Calculated properties

compound & case & method & remark & result \\
\hline
clean Si(111)-2×2 with adatoms & reaction SiH3CH3(g) → SiH2CH3* + H* (dissociative adsorption; SiH2CH3 goes to the Si rest atom and H to the Si adatom) at an adatom and the nearest rest atom (bare Si and bare Si), 1.54 nm² cell & r2SCAN+rVV10 & - & ΔE_ZPE of the intrinsic activation barrier (adsorbed state → TS) -0.07 eV; zero-point energy correction to the transition-state energy relative to the separated reactants -0.05 eV; ZPE(adsorbed state before reaction) − ZPE(separated reactants) 0.02 eV; zero-point energy correction to the reaction energy from the separated reactants to the product 0.05 eV \\
a-SiO2 with 4.1 OH/nm² & etch step (*O)SiF3 + HCl(g) → *OH + SiClF3(g) (HCl breaking the last Si-O back bond; once the site has reacted with 2 HF), site with one Si atom initially bonded to three F (1.57, 1.57, 1.57 Å) and one O (1.59 Å), 1.45 nm² surface cell & r2SCAN+rVV10 & one patch of a glass that a learned potential made; one site of one small amorphous model; the surface is metastable, as it has a lower form & change in zero-point energy from the adsorbed state to the transition state 0.01 eV; zero-point energy correction to the transition-state energy, relative to the separated reactants 0.06 eV; ZPE correction to E_ads before reaction 0.05 eV; ZPE correction to the reaction energy (separated reactants → separated products) 0.09 eV \\
otherwise H-terminated Si(001)-(2×1) & reaction Si3H8(g) → Si2H5* + SiH3* (dissociative adsorption) at the two atoms of one dimer (bare Ge and bare Ge), 2.36 nm² surface cell & r2SCAN+rVV10 & - & ΔE_ZPE of the intrinsic activation barrier (adsorbed state → TS) 0.03 eV; zero-point energy correction to the transition-state energy relative to the separated reactants 0.04 eV; ZPE(adsorbed state before reaction) − ZPE(separated reactants) 0.01 eV; zero-point energy correction to the reaction energy from the separated reactants to the product 0.04 eV \\